Computed values

With r2SCAN, we obtain for BaO6PtRu [P312, no. 149] a rms displacement at 298 K (O, c) of 0.111 Å and a rms displacement at 298 K (O, perpendicular to c) of 0.100 Å.

Calculations on orthorhombic Pd7Se4(100) on a rhombohedral GeSb2Te4(0001) substrate with r²SCAN+rVV10 with HSE06 band edges (remark: this method failed a lab check: a barrier's change between two metals on one substrate) yield an electron barrier of 0.09 eV and a hole barrier of 0.04 eV.

With r²SCAN+U, we obtain for CaEuH2I2 [P4mm, no. 99] a Curie Weiss temperature of -5.6 K.

With r²SCAN with HSE06 band edges, we obtain for interstitial H in Ag2Zn3F8 [C2/m] a transition level below conduction band (+1/-1) of 0.61 eV.

With r2SCAN, we obtain for PdAu2Sn3 [R-3c] a quadrupole coupling size (Au) of 202 MHz and a highest NQR line (Au) of 101 MHz.

Calculations on Al on Sn's site in K4SnO4 [P-1] (in the growth that favours it most) with r²SCAN with HSE06 band edges yield a formation energy with Fermi level at valence band top (charge 0) of 0.33 eV.

With r²SCAN + spin-orbit coupling, we obtain for AuMn2N [P21/m, no. 11] an orbital moments (spins along [1 0 −0.12], Au) of 0.012 μB, an orbital moments (spins along [1 0 −0.12], N) of -0.001 μB, an orbital moments (spins along [1 0 0.89], Au) of 0.002 μB and an orbital moments (spins along [1 0 0.89], N) of -0.003 μB.

Calculations on Ba3Ir4Si16 [I4/mmm, no. 139] with r2SCAN yield a field gradient Vzz (Ir) of -9.60 ×10²¹ V/m², a field gradient's asymmetry (Ir) of 0.34, a quadrupole coupling size (Ir) of 189 MHz and a highest NQR line (Ir) of 96.4 MHz.

With r²SCAN+rVV10, we obtain for Ag2BaS2Se2Si [C2, no. 5] a rms displacement along one axis at 298 K (Ag) of 0.177 Å, a rms displacement along one axis at 298 K (Ba) of 0.115 Å, a rms displacement along one axis at 298 K (Si) of 0.099 Å, a rms displacement along one axis at 298 K (Se) of 0.112 Å and a rms displacement along one axis at 298 K (S) of 0.114 Å.

With r²SCAN+U, we obtain for MgO6TaV2 [P1, no. 1] a rms displacement at 298 K (Mg, a) of 0.070 Å, a rms displacement at 298 K (Mg, b) of 0.070 Å, a rms displacement at 298 K (Mg, c) of 0.073 Å, a rms displacement at 298 K (Ta, a) of 0.059 Å, a rms displacement at 298 K (Ta, b) of 0.060 Å and a rms displacement at 298 K (Ta, c) of 0.056 Å.

With r²SCAN + spin-orbit coupling, we obtain for MnRh9Sc2 [P4/mmm, no. 123] a magnetic anisotropy constant of 0.053 MJ/m³ and a magnetic anisotropy energy of 0.058 meV per magnetic atom.

Calculations on the Pb_Bi defect in BiCa2O6V [Cmc21, no. 36] (optimal growth conditions for forming the defect) with r²SCAN with HSE06 band edges yield a formation energy with Fermi level at valence band top (charge +1) of -0.12 eV.

With r²SCAN+U, we obtain for LiMn3(HSeO3)6(SeO3)2 [R-3] (at 300 K) a heat capacity weighted anharmonic linewidth percent of frequency of 3.5.

With r²SCAN + spin-orbit coupling, we obtain for Co9MoTa2 [P4/mmm, no. 123] an orbital moments (spins along c, Ta) of -0.007 μB, an orbital moments (spins along c, Mo) of 0.004 μB, an orbital moments (spins along a, Ta) of -0.008 μB and an orbital moments (spins along a, Mo) of 0.005 μB.

With r2SCAN, we obtain for BaAu2O4 [I41/a] a quadrupole coupling size (Au) of 166 MHz and a highest NQR line (Au) of 85.2 MHz.

Calculations on MgRh2Ir [Imm2] with r2SCAN yield a field gradient Vzz (Ir) of 3.20 ×10²¹ V/m², a field gradient's asymmetry (Ir) of 0.68, a quadrupole coupling size (Ir) of 63.2 MHz and a highest NQR line (Ir) of 34.0 MHz.